| compound | case | method | remark | result |
|---|---|---|---|---|
| Al(CH3) overlayer on the Al/Cu-terminated η2-CuAl(001) surface, indexed with b < c < a | slab area 1.23 × 10⁻¹⁴ cm² per cell | RPBE//rev-vdW-DF2 | not checked against measurements; the surface itself rearranges; at best metastable in rev-vdW-DF2 | mean formation energy per adsorbate (11.4 per nm², against Al(s), CH4(g) and H2(g)) 1.23 eV |
| an adlayer of atomic C on Rh(100) | 1.16 nm² cell | optB88-vdW//rev-vdW-DF2 | - | mean formation energy per adsorbate (12.0 per nm², against CH4(g) and H2(g)) 1.37 eV |